DFT results

DFT-HSE06 run on In₂Al₄AsPSb₄ in No. 8 finished: ΔE_mix vs. P3m1 InAl₂PSb₂ and P3m1 InAl₂AsSb₂ = -0.309 meV/atom